Simulation summary

Crystal & Space group & Case & Method & Remark & Formation energy E$_{f}$ [eV] \\
\hline
Ni$_{14}$MnAs & P4/mmm, #123 & neutral nickel vacancy (site 1 of 5), 32-atom supercell, referenced to the pure elements & SOGGA11 & doubtful: it includes the strain energy of another functional's geometry & 0.67 \\
BiMgRbCl$_{6}$ & P312, #149 & neutral lithium interstitial, 27-atom supercell, referenced to the pure elements & DFT-LDA & doubtful: it includes the strain energy of another functional's geometry & -1.07 \\
MnSr$_{3}$N$_{3}$ & Cmcm, #63 & neutral nitrogen self-interstitial, 28-atom supercell, referenced to the pure elements & DFT (r2SCAN) & - & 0.40 \\
Ga6N3P2As & Pm & neutral P vacancy (site 1 of 2), 24-atom cell, from the pure elements & hybrid DFT (HSE06) & doubtful: it includes the strain energy of another functional's geometry & 2.73 \\
Na2MnSnBr6 & R3 & neutral Na-on-Sn antisite, 40-atom cell, from the pure elements & DFT (PBEsol) & - & -1.33 \\
PtCu2Al & C2/m & neutral Cu-on-Pt antisite, 36-atom cell, from the pure elements & DFT (r2SCAN) & - & 1.17 \\
HfFeB4 & Cmmm & neutral B vacancy (site 3 of 3), 24-atom cell, from the pure elements & rMS-RPBEl & doubtful: it includes the strain energy of another functional's geometry & 2.11 \\
MoWS$_{3}$Se & Imm2, #44 & neutral tungsten vacancy, 24-atom supercell, referenced to the pure elements & DFT (PBEsol) & doubtful: it includes the strain energy of another functional's geometry & 5.23 \\
Zn$_{4}$Ni$_{3}$ & P6$_{3}$/m, #176 & neutral carbon interstitial, supercell of 28 atoms, under nickel-rich conditions & DFT (r2SCAN) & - & 2.02 \\
Sc4SnC2Se & P-6m2 & neutral Sc vacancy (site 1 of 2), 32-atom cell, from the pure elements & hybrid DFT (HSE06) & doubtful: it includes the strain energy of another functional's geometry & 6.89 \\
CrNi6Sb & P4/mmm & neutral H interstitial, 32-atom cell, from the pure elements & r²SCAN+rVV10 & doubtful: it includes the strain energy of another functional's geometry & -0.23 \\
MnCo2Ga4 & P4/mmm & neutral B interstitial, 28-atom cell, from the pure elements & SOGGA11 & doubtful: it includes the strain energy of another functional's geometry & 1.87 \\